Simulation summary

Crystal	Space group	Case	Method	Remark	Formation energy [eV]
GaAl7Sb8	Cm	neutral O interstitial, 32-atom cell, from the pure elements	LDA	doubtful: it includes the strain energy of another functional's geometry	-2.35
In4Al3As7	Imm2	neutral Al-on-As antisite (next to 1 Al and 3 In), 28-atom cell, from the pure elements	SCAN	doubtful: it includes the strain energy of another functional's geometry	2.68
Co3 Ru1 Si8	No. 69	neutral cobalt vacancy (site 1 of 2), 24-atom cell, from the pure elements	r2SCAN	-	2.02
Sc4BiTe2Se	P2/m	neutral Bi-on-Sc antisite (next to 2 Bi, 1 Se and 3 Te), 32-atom cell, from the pure elements	r2SCAN	-	3.44
In3 N7 Sc3 Y1	No. 8	neutral indium vacancy (site 1 of 3), 42-atom cell, from the pure elements	SCAN+rVV10	doubtful: it includes the strain energy of another functional's geometry	5.45
Al1 In5 P1 Sb5	No. 1	neutral indium vacancy (site 5 of 5), 36-atom cell, from the pure elements	r2SCAN	doubtful	2.42
Ir9 Ni1 V2	No. 123	neutral iridium vacancy (site 2 of 4), 48-atom cell, from the pure elements	r2SCAN	-	3.02
tungsten diboride	No. 166	neutral oxygen at an interstitial site, 36-atom cell, B-rich	r2SCAN	-	1.09
La6 O12 Zr1	No. 148	neutral native lanthanum interstitial, 38-atom cell, from the pure elements	SevenNet-l3i5 (machine-learned potential)	-	-7.51
Mg1 Sn1 Te4 Tl2	No. 121	neutral native tin interstitial, 32-atom cell, from the pure elements	HSE06	doubtful	2.09
Al1 Fe8	No. 139	neutral hydrogen at an interstitial site, 27-atom cell, Al-rich	LDA	doubtful: it includes the strain energy of another functional's geometry	-0.67
Ca2 Co1 O6 Te1	No. 14	neutral oxygen vacancy (site 3 of 3), 40-atom cell, from the pure elements	PBEsol	-	3.06
Rh1 Si2	No. 64	neutral silicon vacancy (4-fold site), 48-atom cell, Si-rich	MACE-MPA-0 (machine-learned potential)	-	1.46
α-aluminium	-	neutral nitrogen at an interstitial site, 27-atom cell, from the pure elements	PBEsol	doubtful	-1.10
Al1 B8 Mg3	No. 191	neutral magnesium on the aluminum site, 48-atom cell, from the pure elements	PBEsol	-	0.20
Hf1 O8 Ti1 Zr2	No. 12	neutral zirconium vacancy, 36-atom cell, from the pure elements	PBEsol	doubtful	16.58